Calculated properties

compound & system & method & remark & result \\
\hline
amorphous SiO$_2$ surface bearing 4.1 OH groups per nm² & reaction O-H* + HfCp2Cl2 → O-Hf(C5H5)2Cl* + HCl (HfCp2Cl2 = dichlorobis(cyclopentadienyl)hafnium) at a full inhibitor layer of acetic acid (bound by AcOH + OH* → C2H3O2* + H2O; 3.4 per nm²), 1.45 nm² slab cell, gas phase at 10 Pa & transition-state theory on ωB97M-V//r2SCAN+rVV10 & not checked against measurements; a spectator ligand has slipped on or left its metal; an unconfirmed saddle; one patch of a glass that a learned potential made; the slab has a lower form; with estimated vibrations & log10(k/s⁻¹) from the adsorbed state at 250 °C -15.5 \\
β-Si$_3$N$_4$(0001) surface with OH and NH densities of 6.0 and 6.0 nm⁻², respectively & reaction O-[C4H12NSi]* + MoO2Cl2 → O-MoOCl2(O[C4H12NSi])* at a full inhibitor layer of bis(dimethylamino)dimethylsilane (bound by SiMe2(NMe2)2 + H* → SiC4H12N* + C2H7N; 2.0 per nm²), less one molecule per cell,, 1.50 nm² slab cell, gas phase at 10 Pa & transition-state theory on rev-vdW-DF2//r2SCAN+rVV10 & not checked against measurements; the slab has a lower form; with estimated vibrations & log10(k/s⁻¹) from the adsorbed state at 400 °C -4.0 \\
amorphous HfO$_2$ surface bearing 6.7 OH groups per nm² & reaction O-H* + AlMe2(OiPr) → O-AlMe(OiPr)* + CH4 (AlMe2(OiPr) = isopropoxodimethylaluminium), 1.19 nm² slab cell, gas phase at 10 Pa & transition-state theory on rev-vdW-DF2//r2SCAN+rVV10 & this method missed its lab check on sticking probabilities; includes a rearrangement of the surface; one patch of a glass that a learned potential made; with estimated vibrations & log10(k/s⁻¹) from the adsorbed state at 250 °C 5.6 \\
amorphous Al$_2$O$_3$ surface bearing 7.2 OH groups per nm² & reaction Hf(OtBu)4 → Hf(OtBu)3* + OtBu* (Hf(OtBu)4 = tetrakis(tert-butoxo)hafnium), 2.22 nm² slab cell, gas phase at 10 Pa & transition-state theory on HSE06-D3(BJ)//r2SCAN+rVV10 & r2SCAN+rVV10 missed its lab check on sticking probabilities; includes a surface proton's move; one patch of a glass that a learned potential made; the saddle may be that of another motion; the slab has a lower form; with estimated vibrations & log10(k/s⁻¹) from the adsorbed state at 250 °C 6.1 \\